{"compound": "La21Cr8Sn7C12", "space_group": "R3m", "method": "r2SCAN meta-GGA", "magnetic moment [μB/atom]": 0.02}
{"compound": "LaMn10Si2", "space_group": "C2", "method": "r2SCAN meta-GGA", "magnetic moment [μB/atom]": 0.00}
{"compound": "FrW2O6", "space_group": "I4_1/amd", "method": "r²SCAN+U", "magnetic moment [μB/atom]": 0.11}
{"compound": "MnPd3", "space_group": "P6_3/mmc", "method": "r2SCAN meta-GGA", "magnetic moment [μB/atom]": 1.26}
{"compound": "C18H32Cl2CoN12O4", "space_group": "P-1", "method": "r²SCAN+rVV10", "magnetic moment [μB/atom]": 0.04}
{"compound": "Rb2NaCuBr5", "space_group": "Cmc21", "method": "r²SCAN+U+rVV10", "magnetic moment [μB/atom]": 0.11}
{"compound": "Nb5VRh2", "space_group": "P-4m2", "method": "r2SCAN meta-GGA", "magnetic moment [μB/atom]": 0.06}
{"compound": "Ti4RuBi2", "space_group": "I4/mcm", "method": "r2SCAN meta-GGA", "magnetic moment [μB/atom]": 0.29}
{"compound": "Sr2FeO3Cl", "space_group": "P4/nmm", "method": "r²SCAN+U", "magnetic moment [μB/atom]": 0.00}
{"compound": "V2Mn21C6", "space_group": "P1", "method": "r2SCAN meta-GGA", "magnetic moment [μB/atom]": 0.18}
{"compound": "Ti4CoCu", "space_group": "P4/mmm", "method": "r2SCAN meta-GGA", "magnetic moment [μB/atom]": 0.11}
{"compound": "RaPuF6", "space_group": "R-3m", "method": "r²SCAN+U", "magnetic moment [μB/atom]": 0.50}
{"compound": "Hf2RhAg3", "space_group": "P4mm", "method": "r2SCAN meta-GGA", "magnetic moment [μB/atom]": 0.00}
{"compound": "C30H30CoN4O10", "space_group": "P-1", "method": "r²SCAN+rVV10", "magnetic moment [μB/atom]": 0.04}
{"compound": "Ce3Pt3In2Sn", "space_group": "Amm2", "method": "r2SCAN meta-GGA", "magnetic moment [μB/atom]": 0.00}
{"compound": "NaOsH2Br8", "space_group": "C2/m", "method": "r²SCAN+rVV10", "magnetic moment [μB/atom]": 0.00}